Q: What does rev-vdW-DF2 give for interstitially dissolved hydrogen just under the stepped (211) face of rhodium (1.4 H/nm², most stable site at a depth of 2.15–4.3 Å) (remark: this method missed its lab check on pure metals)?
A: The energy with respect to surface-adsorbed H is 0.93 eV.

Task: estimate the r2SCAN+rVV10 on rescaled rev-vdW-DF2 geometries result for subsurface H_i in Mo(111) (H coverage 9.7 atoms/nm² (5 per cell), most weakly bound atom at its most stable subsurface site within 2.15 Å of the surface, the rest staying adsorbed) (remark: the same calculation in rev-vdW-DF2 missed its lab check on pure metals).
Answer: energy with respect to surface-adsorbed H 0.94 eV